Formula; Case; Theory; Remark; Ns↑ − Ns↓ in the atom's PAW sphere [electrons]
amorphous InGaZnO4 quenched at 3 K/ps; "H atom (neighbours In at 1.77 Å (which has 5 O); nearest O at 2.44 and 2.62 Å) at an O vacancy holding one H (charge 0; as H on metal; the missing O was bonded to 1 In, 1 Ga and 2 Zn; nearest metals Ga at 1.8 Å, Zn at 2.1 Å, In at 2.4 Å, Zn at 2.5 Å and Ga at 3.5 Å)"; r2SCAN; "a learned potential made the glass; it may ionize in a larger cell; this form is never the stable one in HSE06"; 0.018